We ran B3LYP on In$_{4}$AlAs$_{5}$ (space group Imm2, no. 44) and found that its calculated E$_{g}$ is 0.9 eV.

We ran LDA (VWN) on SrAg$_{2}$Si$_{2}$ (space group I4/mmm, no. 139) and found that its calculated E$_{g}$ is 0.0 eV.

When In$_{3}$GaAl$_{2}$As$_{6}$ (space group P-4m2, no. 115) is calculated with PBE0+SOC, the calculated E$_{g}$ is 1.7 eV.

When Ba$_{2}$InO$_{3}$Br (space group P4/nmm, no. 129) (+2% biaxial strain in the (001) plane, other dimensions held) is calculated with SOGGA11-X, the calculated E$_{g}$ is 5.1 eV.

When Cs$_{2}$NaAlF$_{6}$ (space group Fm-3m, no. 225) is calculated with hybrid DFT (HSE06), the calculated E$_{g}$ is 9.0 eV.

When Ga$_{4}$BP$_{5}$ (space group R3m, no. 160) is calculated with GW (G₀W₀@HSE06), the calculated E$_{g}$ is 1.7 eV.

We ran hybrid DFT (HSE06) on MgZn$_{2}$Ge$_{3}$ (space group Cmmm, no. 65) and found that its calculated E$_{g}$ is 0.0 eV.

When Al$_{4}$PAs$_{2}$Sb (space group P-4m2, no. 115) (on the lattice of Ga4PAs2Sb) is calculated with r2SCAN0, the calculated E$_{g}$ is 2.5 eV.

We ran hybrid DFT (HSE06) on ScAlN$_{2}$ (space group P3m1, no. 156) (at 10 GPa) and found that its calculated E$_{g}$ is 3.0 eV.

When Co3Ni (space group Pm-3m) (at 3 GPa) is calculated with r2SCAN+SOC, the calculated E$_{g}$ is 0.0 eV.

When Ni$_{3}$Zn (space group Pm-3m, no. 221) (on the lattice of Ni3Al) is calculated with OFR2, the calculated E$_{g}$ is 0.0 eV.

When TlGeSbCl6 (space group P312) is calculated with DFT (r2SCAN), the calculated E$_{g}$ is 2.8 eV.